Calculated properties

- Ru(C4H6)(CO)2 → Ru(C4H6)(CO) + CO (gas phase), ligand: butadiene: PBE0-D3(BJ)//ωB97X-D3(BJ) (remark: not checked against measurements) BDE at 0 K 1.99 eV